Computed values

Within r2SCAN + Kubo-Greenwood on PBEsol geometries, a random distribution of Fe on the Si sublattice of FeSi2 (iron disilicide) (P4/mmm, #123) (6.2 defects per 100 total sites or 9% of Si sites, initial moments parallel, no phonons, isotropic average, spin-up and spin-down conductivities summed) (remark: not checked against measurements; spin mixing could raise it; the true value may be far higher, owing to localization; the host has few or slow carriers, so it may be off severalfold; functionals differ widely on it; this functional tends to overestimate metals' moments) is found to have a residual electrical resistivity of 228 micro-ohm cm and a residual resistivity per unit defect concentration of 36 μΩ cm per % of sites.
[Mg(H2PO4)(H2O)5]⁺(aq) (octahedral, singlet, ligand bound by 1 phosphoryl O, protonated at phosphoryl O ×2; ligand, in any protonation state: phosphate) was studied in B3LYP-D4/C-PCM with no outer waters, where its highest ν_harm equals 3842 1/cm.
the gas-phase dissociative ionization e⁻ + HtBu-amd → CH3C(NH)NC(CH3)3⁺ (rearranged) + tBu + 2 e⁻ (parent molecule: N,N'-di-tert-butylacetamidine) was studied in r2SCAN-D4//ωB97X-D3(BJ), where its thermochemical threshold at 0 K equals 8.25 eV.
Within B2GP-PLYP-D3(BJ)//ωB97X-D3(BJ), the gas-phase dissociation MgH(OiPr) → MgH + OiPr (remark: not checked against measurements) is found to have a ΔE_diss(0 K) of 4.26 eV.
Within LDA, rutile-phase GeO2 (stress-free, space group P42/mnm, the ideal rutile cell's axes a ≤ b) (remark: the same calculation in PBEsol on the r2SCAN+rVV10 structure missed its lab check) is found to have an optical dielectric constant ε_opt (E ∥ a) of 4.16, a relative permittivity at optical frequencies for E ∥ b of 4.16 and a high-frequency relative permittivity parallel to the c axis of 4.47.
gaseous AlHCl2 was studied in ωB97X-D3(BJ), where its μ_tot equals 1.08 D.
Within harmonic transition-state theory on RPBE//rev-vdW-DF2, the surface reaction RhCl3* + AlI2* ⟶ AlClI2* + RhCl2* on the Al/Rh-terminated RhAl(110) slab (remark: a pose with a barely broken bond is lower; close to its periodic image, so may depend on the cell's size) is found to have a log10(k_f/s⁻¹) at 200 °C, per site at unit coverages of 9.0, a log10(k_f/s⁻¹) at 300 °C, per site at unit coverages of 9.6, a log10(k_f/s⁻¹) at 400 °C, per site at unit coverages of 10.0 and a log₁₀(k_−1/s⁻¹), reverse step, per site with θ = 1 for each reacting adsorbate, T = 300 °C of 1.4.
the aqueous equilibrium [CrO2F(OH)] + HF ⇌ [CrO2F2] + H2O was studied in DLPNO-CCSD(T)/CBS//B3LYP-D4 plus ωB97M-V/SMD solvation with no outer waters (remark: not checked against measurements, and ωB97M-V/SMD's mean absolute error on binding constants is 8.1 log units; a large T1 diagnostic), where its common logarithm of the reaction equilibrium constant at 25 °C equals -2.4.
Within r2SCAN, an O atom (bonded to 1 In, 2 Ga and 1 Zn; to 2 Ga and 1 Zn without the defect; 2.73 Å from the defect) at an O vacancy holding one H (charge -1; as H on metal; the missing O was bonded to 2 In and 1 Ga; nearest metals Ga at 1.9 Å, In at 2.2 Å, In at 2.5 Å, In at 3.5 Å and In at 3.7 Å) in amorphous In-Ga-Zn oxide (In:Ga:Zn = 3:1:1) (remark: such values missed their lab check; a learned potential made the glass; it may ionize in a larger cell; metals trap two of the electrons, and in HSE06 such forms are almost never as stable as charge +1; the sign means little, as η is near 1) is found to have an oxygen-17 quadrupolar coupling C_Q of 1.20 MHz and an electric field gradient asymmetry parameter of 0.97.
SiH(GeH3)(OH)–GeH3 + H2O (aqueous Si–Ge cleavage, SiGe cluster model) (adduct-free direct route in pure H₂O, 3 explicit waters in addition to the reactants) was studied in ωB97M-V/SMD//B3LYP-D4 (remark: this method missed its lab check; in ωB97M-V/SMD it lies below a neighboring minimum, so is no barrier from that side), where its G_rel of the 2nd TS (H transfer, 25 °C, reference: reactants at infinite separation) equals 58.6 kJ/mol.
gaseous HfCl2(NEtMe)⁻ (singlet, anion of: dichloro(ethylmethylamido)hafnium) was studied in ωB97X-D3(BJ), where its zero-point energy E_ZP equals 3.035 eV.
Within harmonic transition-state theory on r2SCAN+rVV10//rev-vdW-DF2, the reaction Ti(NH2)Cl4* → TiCl4* + NH2* on N/Ti-terminated TiN(100) (remark: the same calculation in rev-vdW-DF2 missed its lab check on barriers) is found to have a base-10 logarithm of the forward reaction rate constant in s⁻¹ at 200 °C of 0.2, a base-10 logarithm of the forward reaction rate constant in s⁻¹ at 300 °C of 2.4, a base-10 logarithm of the forward reaction rate constant in s⁻¹ at 400 °C of 3.9 and a log₁₀(k_−1/s⁻¹), reverse step, per site with θ = 1 for each reacting adsorbate, T = 300 °C of 1.5.
The reaction [C5H7O2]* + Hf(NEtMe)4 → NEtMe* + [C5H7O2]Hf(NEtMe)3* (Hf(NEtMe)4 = tetrakis(ethylmethylamido)hafnium) at a full inhibitor layer of acetylacetone (enol) (bound by Hacac + OH* → C5H7O2* + H2O; 3.3 per nm²), less one molecule per cell, on amorphous HfO2 surface bearing 6.7 OH groups per nm² (lateral cell area: 1.19 nm²) was studied in rev-vdW-DF2//r2SCAN+rVV10 (remark: not checked against measurements; from a constrained structure, not a true saddle; one patch of a glass that a learned potential made), where its ΔE‡ relative to the separated reactants equals 1.64 eV.
the addition of H⁺ and Cl⁻ to neutral [WOCl(OH)2(H2O)2] in water to form [WOCl2(OH)(H2O)2] with elimination of H2O was studied in ωB97M-V/SMD//B3LYP-D4 with no outer waters and a literature proton hydration energy (remark: not checked against measurements, and ωB97M-V/SMD's mean absolute error on binding constants is 8.1 log units), where its common logarithm of the reaction equilibrium constant at 25 °C equals 4.8 and its standard reaction free energy ΔG° at 25 °C equals -27.4 kJ/mol.
Within RPBE on r2SCAN+rVV10 geometries, a polar Pca2_1 Hf0.5Zr0.5O2(001) slab between the B faces of two TiB2(0001) electrodes shorted together (8-cation-layer film, cation-ordered, TiB2 electrodes (AlB2 structure) strained to the film's lattice, monodomain, sharp interfaces, polarization referenced to the cubic fluorite phase) (remark: the same calculation in r2SCAN+rVV10 missed its lab check; includes any change in the interface's bonding) is found to have a ΔΦ_B for electrons (P away from electrode − P toward electrode) of -0.60 eV.
Within r2SCAN+rVV10, single Co atom on freestanding monolayer 1H-MoTe2 with a V_Mo defect (remark: not checked against measurements; the atom falls into the opening, which then holds it; a hop in from further out wasn't calculated; leaving the opening costs more) is found to have a permeation barrier across the sheet, referenced to the landing site of 0.00 eV.
Within ωB97X-D3(BJ), gaseous RuO2 (name: ruthenium dioxide) is found to have a zero-point energy E_ZP of 0.143 eV.
Within transition-state theory on r2SCAN+rVV10, the reaction O-[C3H9Si]* + MoO2Cl2 → O-MoO2Cl* + [C3H9Si]Cl at a full inhibitor layer of chlorotrimethylsilane (bound by SiMe3Cl + H* → SiC3H9* + HCl; 2.7 per nm²), less one molecule per cell, on amorphous Al2O3 surface bearing 7.2 OH groups per nm² (10 Pa gas pressure, 1.11 nm² cell) (remark: not checked against measurements; one patch of a glass that a learned potential made; the slab has a lower form; with estimated vibrations) is found to have a log10 of the prefactor of the reaction from the adsorbed state in s⁻¹ at 400 °C of 12.2 and a log10 of the first-order rate constant for reaction of the adsorbed species, in s⁻¹, at 400 °C of 1.2.
Within r2SCAN+rVV10, a C atom (in a molecule with no bond to the surface; bonded to H and 2 C; one of 5 alike) of intact adsorbed aniline on α-cristobalite SiO2(101) with OSiMe3 and OH coverages of 2.4 and 2.4 nm⁻² (adsorbed at an areal density of 0.61/nm²) (remark: one of several forms of this termination) is found to have a d(C–H) of 1.08 Å, a min. C-C bond distance of 1.39 Å, a largest bond length d(C–C) of 1.40 Å and a z − z(top heavy atom of the adsorbate-free surface) of 0.6 Å.
the gas-phase dissociative ionization e⁻ + FeCp(CO)2 → Fe(CO)2⁺ + Cp + 2 e⁻ was studied in PBE0-D3(BJ)//ωB97X-D3(BJ) (remark: not checked against measurements), where its thermochemical threshold at 0 K equals 10.24 eV.
Within transition-state theory on optB88-vdW//r2SCAN+rVV10, HfCl4 adsorbed on a full inhibitor layer of ethanol (bound by EtOH + OH* → C2H5O* + H2O; 5.6 per nm²) on native copper oxide modeled as Cu2O(100) with 5.6 bridging OH nm⁻² (lateral cell area: 1.43 nm²) (remark: not checked against measurements; with estimated vibrations) is found to have a log10[k_des,mol (s⁻¹)] at 150 °C of 12.3.
an isolated pair of neutral He and Hf atoms (lowest electronic state found, head-on collision, by centre-of-mass energy) was studied in scalar-relativistic MP2 (remark: not checked against measurements; lacks spin-orbit coupling, which matters here), where its closest-approach distance at 1 eV equals 1.733 Å, its closest-approach distance at 3 eV equals 1.445 Å, its closest-approach distance at 10 eV equals 1.173 Å, its closest-approach distance at 30 eV equals 0.921 Å and its closest-approach distance at 100 eV equals 0.659 Å.
a neutral B atom interacting with a neutral P atom in vacuum (lowest-energy state found, μ > 0 for P(δ+) polarity) was studied in scalar-relativistic r2SCAN, where its permanent dipole moment (PDM) at R = 0.07 Å equals 3.17 D, its permanent dipole moment (PDM) at R = 0.1 Å equals 4.38 D, its permanent dipole moment (PDM) at R = 0.125 Å equals 4.44 D, its permanent dipole moment (PDM) at R = 0.15 Å equals 1.95 D, its permanent dipole moment (PDM) at R = 0.2 Å equals -1.97 D and its permanent dipole moment (PDM) at R = 0.25 Å equals -1.74 D.
V_Al on the Al-terminated D0_22 Al3Ti(001) surface (unreconstructed surface, lowest-energy termination) was studied in r2SCAN (remark: not checked against measurements), where its Vineyard pre-exponential factor equals 7.8 THz and its absolute value of the transition-state imaginary frequency equals 1.6 THz.